DFT results

[HSE06 on r2SCAN geometries] AlN (P6_3mc, #186), cleavage along a (10-10) plane doped with S at N sites, hexagonal wurtzite, sulfur sheet concentration 1.62 atoms per nm² or 1 for every 4 primitive 2D cells, uncharged cell, split between atomic planes spaced 1.79 Å, each surface exposing both Al and N (remark: not checked against measurements; may depend on the slab's thickness): relaxed ΔW_sep per S atom (bulk-to-surface E_seg, negative if embrittling) = -4.24 eV, relative change in relaxed work of separation with respect to the pure crystal = -23.6 %, ideal work of separation to form two relaxed surfaces = 3.57 J/m2